First-principles data

## monoclinic Au2CsIn2 [C2/m, #12]
r2SCAN results
D_calc: 8.37 g/cc
cohesive energy Ec: 2.79 eV per atom
D(EF): 0.38 per eV per atom

## trigonal Au4In3Pb3 [P3m1, #156]
r2SCAN results
D_calc: 11.57 g/cc
signed distance to the hull of all other phases (positive above): 8 meV atom⁻¹
cohesive energy Ec: 3.12 eV per atom
D(EF): 0.35 per eV per atom

## zinc-blende TeZn
SCAN results
D_calc: 5.68 g/cc
lab value: density = 5.6 g/cm³

## hexagonal GaHf2N [P63/mmc, #194]
r2SCAN results
D_calc: 11.92 g/cc
signed distance to the hull of all other phases (positive above): 47 meV atom⁻¹
D(EF): 0.29 per eV per atom